MgYCu2 [Fm-3m], (110) surface, 4.6 Å film by DFT-HSE06 → computed band gap Eg 0.00 eV
MnK2I5 (100) surface [I4mm, #107], thickness t = 8.3 Å by HISS → valence band maximum below the vacuum level 6.87 eV
Pt4S5Te3 [Pm, #6] by HSE06+D3(BJ) → computed band gap Eg 0.00 eV
In5Se6 [C2/m, #12], substitutional chlorine on the selenium site (Cl_Se) (site 2 of 2), Cl doping level: 5.56% by DFT-HSE06 → N(E) within ~0.4 eV of EF 0.163 states/eV per atom